Calculated properties

HSE predicts that orthorhombic MnPd4CuNi3 (space group #42) (remark: doubtful: it includes the strain energy of another functional's geometry) has an alloy formation enthalpy from the I4/mmm parent compounds MnPd4Cu4 and MnPd4Ni4 of -0.730 meV per atom.
HSE predicts that orthorhombic MnPd4Cu3Ni (space group #42) (remark: doubtful: it includes the strain energy of another functional's geometry) has an alloy formation enthalpy from the I4/mmm parent compounds MnPd4Cu4 and MnPd4Ni4 of 0.794 meV per atom.